DFT results

Crystal, Symmetry, Functional, Debye mean of the sound speeds [km/s], Highest sound speed in any direction [km/s], Lowest sound speed in any direction [km/s], Acoustic impedance of a polycrystal [MRayl], Least lattice thermal conductivity at 300 K by Cahill's model [W/(m K)]
Zn5Se4S, R3m, r²SCAN+D3, 2.71, 5.00, 1.92, 24.0, 0.64
CaWO4, I41/a, r²SCAN, 2.77, 5.27, 1.97, 28.8, 0.89
AgBi5S8, C2/m, r²SCAN, 1.82, 3.80, 1.20, 20.7, 0.41
Ba3Zr2O7, "I4/mmm, #139", r²SCAN, 3.77, 6.54, 3.01, 36.9, 0.98
Bi2SeS2, "Pnma, #62", rev-vdW-DF2, 1.69, 3.42, 1.13, 19.2, 0.36
zuktamrurite (iron diphosphide), -, r²SCAN, 6.23, 9.73, 4.71, 46.4, 1.48